DFT results

Compound	Case	Method	Remark	Result
Ru(0001)-(2×2) with 0.25 ML of O in hcp sites	surface Ru atom (bonded to 9 Ru, and to F of the adsorbate; 1.2 Å below the adsorbate-free surface's top heavy atom; one of 3 alike) beside reacted ClF3 (split into Cl (on Ru) and 3 × F (on Ru)), θ = 0.99 nm⁻²	r²SCAN ΔSCF on r²SCAN+rVV10 geometries	its lab check passed, but had no case like this; other products may be lower	Ru 3d5/2 BE (vs. EF, one-point calibration to experiment) 280.03 eV; EB(Ru 3d5/2) − EB(substrate Ru 3d5/2) 0.04 eV; Ru 3d5/2 initial-state shift vs. the substrate line 0.12 eV; final-state component of the Ru 3d5/2 CLS (referenced to the substrate line) -0.08 eV
bare RuAl(110) surface	surface Ru atom (bonded to 6 Al and 4 Ru, and to C and Si of the adsorbate; 0.2 Å above the adsorbate-free surface's top heavy atom) beside reacted SiHMe3 (split into C2H6Si (on Ru), H (on Ru) and CH3 (on Ru)), θ = 1.00 nm⁻²	PBEsol ΔSCF on r²SCAN+rVV10 geometries	its lab check passed, but had no case like this; its calibration, in a metal, may not carry over; other products may be lower	Ru 3d5/2 BE (vs. EF, one-point calibration to experiment) 279.06 eV